DFT results

B2 MgLa in Pm-3m
functional: PBE
density of states within about 0.2 eV of the Fermi level: 0.983 states/eV per atom
mean Fermi velocity: 3.838 10⁵ m/s

CoIrRuNb in Pmmm, no. 47
functional: PBEsol
remark: without LO-TO splitting
highest zone-center phonon: 214 cm-1

ordered Hf0.5Ti0.5VO4 in P2, no. 3
functional: r2SCAN
remark: doubtful: it includes the strain energy of another functional's geometry
formation energy: -3.0 eV/atom

Cu2ScAlO4 in P-6m2
functional: MACE-MPA-0 (machine-learned potential)
volume: 12 Å³/atom

Ta2HfC3 in Immm, no. 71
functional: PBEsol
lattice constant a: 3.177 Å
lattice constant b: 4.487 Å
lattice constant c: 9.526 Å
density: 14.10 g/cm³
mean distance to the nearest neighbour: 2.236 Å
shortest distance from Ta to its first shell of neighbours: 2.234 Å

CdGeS2 in I4/mcm, +3.6% biaxial strain in the (001) plane
functional: PBE
density of states at the Fermi level: 0.368 states/eV per atom

NbNa3O8 in I-42m, no. 121, +2% equibiaxial strain in (001)
functional: PET-OMAD-S (machine-learned potential)
volume: 13 Å³/atom

Sn3S4Se2 in Cm, no. 8
functional: SevenNet-0 (machine-learned potential)
remark: doubtful: it includes the strain energy of another functional's geometry
energy relative to the C2/m order with 39% unlike pairs: 7.037 meV/atom

Pb2NCl in R-3m
functional: LDA
volume: 21 Å³/atom

β-AlGaO3
functional: PET-MAD-S 1.6 (machine-learned potential)
volume: 10 Å³/atom

ordered Cr3P0.5As1.5 in Cmc21, no. 36
functional: PBE
formation energy: -0.1 eV/atom

ordered In0.2Ga0.8As in I-4m2, no. 119, -1% equibiaxial strain in (110)
functional: PBEsol
energy relative to the unstrained cell: 1.697 meV/atom
mean in-plane stress, positive in tension: -1.085 GPa

NiCo2RuSi8 in R3m, no. 160
functional: PBE
density of states within about 0.4 eV of the Fermi level: 0.329 states/eV per atom

MoZrS4 in P-6m2, no. 187
functional: r²SCAN+D3(BJ)
formation energy: -1.3 eV/atom

Ta2TiMoO8 in Imm2
functional: PET-OMat-S (machine-learned potential)
lowest optical phonon at the zone centre (negative if imaginary): 108.4 cm⁻¹

Cu2NiPt in R-3m, no. 166
functional: EAM (force field)
elastic constant C44: 44.70 GPa
Poisson's ratio (Hill average): 0.350
longitudinal speed of sound in a polycrystal: 4.104 km/s
transverse speed of sound in a polycrystal: 1.970 km/s
elastic Debye temperature: 287.2 K